{"formula": "LaCoAs2", "sg": "C2/m", "case": "Fe incorporated on the Co sublattice, sublattice concentration 1/8", "xc": "GGA-PBEsol", "remark": "doubtful", "D(E) averaged from about 0.4 eV below to about 0.4 eV above EF [states/eV per atom]": 0.717, "spin polarization near EF [%]": 5.45, "net spin magnetic moment per cell [Bohr magnetons]": 1.633, "largest on-site spin moment [Bohr magnetons]": 0.536}
{"formula": "YPd7", "sg": "Fm-3m", "case": "neutral Y monovacancy, Pd-rich case, periodic cell with 32 atoms", "xc": "GGA-PBEsol", "remark": "doubtful", "formation energy E_f [eV]": 1.2}
{"formula": "Hf2SnSSe5", "sg": "P3m1", "xc": "HISS", "theoretical largest energy gap near the Fermi level [eV]": 1.414, "theoretical energy separation between the highest filled and lowest empty states [eV]": 1.414}
{"formula": "lime (calcia)", "case": "Bi incorporated on the Ca sublattice, sublattice concentration 1/16", "xc": "mTASK", "net spin magnetic moment per cell [Bohr magnetons]": 1, "largest on-site spin moment [Bohr magnetons]": 0.389}